MACE-MPA-0 (machine-learned potential) predicts that ordered Ge₀.₅Si₀.₅O₂ (space group C222₁, orthorhombic) (biaxial ε_∥ = -0.5%, (010) plane) has a wavenumber of the lowest-lying optical phonon at the Brillouin zone centre (negative if imaginary) of 50.51 cm-1.
rVV10 predicts that ordered Ta₀.₅Nb₀.₅S₂ (space group P-6m2, hexagonal) has a wavenumber of the lowest-lying optical phonon at the Brillouin zone centre (negative if imaginary) of 28.89 cm-1.
PBE gives LiScAs₂O₇ (space group C2, monoclinic) a wavenumber of the lowest-lying optical phonon at the Brillouin zone centre (negative if imaginary) of -36.73 cm-1, a one-third of the trace of the high-frequency dielectric tensor of 3.492 and a mean long-wavelength refractive index of 1.869.
PBEsol predicts that ordered AlAs₀.₅Sb₀.₅ (space group Pmn2₁, orthorhombic) (lattice fixed to that of Ga₂AsSb) has a wavenumber of the lowest-lying optical phonon at the Brillouin zone centre (negative if imaginary) of 55.33 cm-1.